{"compound": "As-doped Ge (Fd-3m, 3.4×10²⁰ cm⁻³, 0.781 at.% substitutional As)", "system": "non-SOC calculation, ordered array of neutral impurities, host at its undoped r2SCAN lattice constants, conduction band edge defined at L", "method": "HSE06 on r2SCAN geometries", "remark": "not checked against measurements", "number of free electrons per dopant": 1}
{"compound": "InAs (space group F-43m) doped with 6.6×10²⁰ cm⁻³ S occupying 3.7% of the As sublattice", "system": "ordered neutral dopants, r2SCAN+rVV10 lattice parameters of the pristine host, spin-orbit coupling neglected", "method": "TASK on r2SCAN geometries", "remark": "not checked against measurements", "number of free electrons per dopant": 1}
{"compound": "Zr-substituted β-Ga2O3 (C2/m, Zr on Ga sites, Zr/(Zr+Ga) = 8.33 at.%, 3.2×10²¹ cm⁻³)", "system": "uncharged dopants in a regular array, each next to 6 oxygen atoms, r2SCAN lattice as before doping, SOC ignored", "method": "r2SCAN meta-GGA", "remark": "not checked against measurements; one dopant per cell can't show mixed charge states", "number of free electrons per dopant": 1}
{"compound": "ZnO (P63mc) with Ti on 6.25% of the Zn sites (2.6×10²¹ cm⁻³)", "system": "periodic array of neutral dopants, at the undoped r2SCAN lattice, no spin-orbit coupling", "method": "TASK on r2SCAN geometries", "remark": "not checked against measurements; one dopant per cell can't show mixed charge states; dopant states pin the Fermi level, so the carrier count is an estimate", "number of free electrons per dopant": 0.79}
{"compound": "InGaZnO4 (R3m) with Ge on 11.1% of the In sites (1.4×10²¹ cm⁻³)", "system": "crystal with Ga and Zn in separate layers, periodic array of neutral dopants, at the undoped r2SCAN lattice, no spin-orbit coupling", "method": "TASK on r2SCAN geometries", "remark": "not checked against measurements", "number of free electrons per dopant": 1}
{"compound": "SnO2 (P42/mnm) doped on the Sn site at an atomic ratio P/(P+Sn) of 4.17% (1.1×10²¹ cm⁻³)", "system": "periodically repeated neutral dopants, lattice constants fixed at the undoped r2SCAN values, no SOC", "method": "TASK on r2SCAN geometries", "remark": "not checked against measurements", "number of free electrons per dopant": 1}
{"compound": "β-Ga2O3 (C2/m) with Cl on 1.67% of the O sites (9.5×10²⁰ cm⁻³)", "system": "periodic array of neutral dopants, site beside 3 Ga (1 of them tetrahedral), at the undoped r2SCAN lattice, no spin-orbit coupling", "method": "TASK on r2SCAN geometries", "remark": "not checked against measurements", "number of free electrons per dopant": 1}
{"compound": "InGaZnO4 (R3m) with Zr on 11.1% of the Zn sites (1.4×10²¹ cm⁻³)", "system": "crystal with Ga and Zn in separate layers, periodic array of neutral dopants, at the undoped r2SCAN lattice, no spin-orbit coupling", "method": "r2SCAN meta-GGA", "remark": "not checked against measurements", "number of free electrons per dopant": 2}
{"compound": "SnO2 (P42/mnm) doped on the O site at an atomic ratio H/(H+O) of 2.08% (1.1×10²¹ cm⁻³)", "system": "periodically repeated neutral dopants, lattice constants fixed at the undoped r2SCAN values, no SOC", "method": "r2SCAN meta-GGA", "remark": "not checked against measurements", "number of free electrons per dopant": 1}
{"compound": "Si3Ge in the P-4m2 structure with 4.17% Bi occupancy of the Si sublattice (1.5×10²¹ cm⁻³)", "system": "ordered alloy, periodic array of neutral dopants, site beside 2 Si and 2 Ge, at the undoped r2SCAN lattice, site symmetry mm2, no spin-orbit coupling", "method": "HSE06 on r2SCAN geometries", "remark": "not checked against measurements; another form is close in energy, and other methods may prefer it", "number of free electrons per dopant": 1}
{"compound": "4H-SiC (P63mc) with N on 2.08% of the C sites (1.0×10²¹ cm⁻³)", "system": "periodic array of neutral dopants, site beside 4 Si (quasi-cubic), at the undoped r2SCAN lattice, site symmetry 3m, no spin-orbit coupling", "method": "HSE06 on r2SCAN geometries", "remark": "not checked against measurements; another form is close in energy, and other methods may prefer it", "number of free electrons per dopant": 1}
{"compound": "SnO2 (space group P42/mnm) with 2.08% of the Sn atoms replaced by Sb (5.7×10²⁰ cm⁻³)", "system": "periodically repeated neutral dopants, lattice constants fixed at the undoped r2SCAN values, no SOC", "method": "TASK on r2SCAN geometries", "remark": "not checked against measurements", "number of free electrons per dopant": 1}
{"compound": "InGaZnO4:Sn (R3m) at a doping concentration of 7.7×10²⁰ cm⁻³ (6.25% of Ga replaced)", "system": "layered Ga/Zn ordering, periodically repeated neutral impurities, r2SCAN lattice of the pure host crystal, spin-orbit coupling not included", "method": "LAK on r2SCAN geometries", "remark": "not checked against measurements", "number of free electrons per dopant": 1}
{"compound": "P6_3mc ZnO with a substitutional Sb_Zn concentration of 8.8×10²⁰ cm⁻³ (2.08% of Zn sites)", "system": "without spin-orbit coupling, r2SCAN cell size and shape kept as before doping, periodically spaced neutral dopants, local point group 3m", "method": "r2SCAN meta-GGA", "remark": "not checked against measurements; another form is close in energy, and other methods may prefer it; one dopant per cell can't show mixed charge states", "number of free electrons per dopant": 1}
{"compound": "InGaZnO4 (R3m) with Hf on 6.25% of the Ga sites (7.7×10²⁰ cm⁻³)", "system": "crystal with Ga and Zn in separate layers, periodic array of neutral dopants, at the undoped r2SCAN lattice, no spin-orbit coupling", "method": "TASK on r2SCAN geometries", "remark": "not checked against measurements", "number of free electrons per dopant": 1}
{"compound": "SnO2 (space group P42/mnm) with 2.08% of the Sn atoms replaced by Nb (5.7×10²⁰ cm⁻³)", "system": "periodically repeated neutral dopants, lattice constants fixed at the undoped r2SCAN values, no SOC", "method": "TASK on r2SCAN geometries", "remark": "not checked against measurements; one dopant per cell can't show mixed charge states; dopant states pin the Fermi level, so the carrier count is an estimate", "number of free electrons per dopant": 0.70}